Task: estimate the r2SCAN result for molybdenum(III) oxide (C2/m, monoclinic).
Answer: bulk elastic modulus 203 GPa

Task: estimate the r2SCAN result for KNaTiO3 (C2/c, monoclinic).
Answer: κ_lat along the a axis at 300 K from the phonon Boltzmann equation in r2SCAN 3.20 W/mK, b-axis lattice thermal conductivity at 300 K from the Boltzmann transport equation with r2SCAN 3.00 W/mK, c-axis κ_lat at 300 K from first-principles Boltzmann transport (r²SCAN) 6.05 W/mK, phonon MFP at 50% of cumulative κL at 300 K from the Boltzmann transport equation with r2SCAN 12.3 nm, directionally averaged lattice thermal conductivity κl at 300 K for a monoisotopic composition (Peierls–Boltzmann equation, r2SCAN) 4.05 W/mK and τ_4ph⁻¹/τ_tot⁻¹ for heat-carrying modes (r2SCAN-BTE, T = 300 K) 15.6 %

Q: What does r2SCAN+rVV10 give for Ca6InO8 (Fm-3m) (remark: the magnetic order is undecided)?
A: The net magnetization is 0.07 μB per atom.

Q: What does r2SCAN with the gap of HSE06, with independent particles give for spinel zinc indate?
A: The maximum refractive index over all polarization directions at a wavelength of 532 nm is 2.04.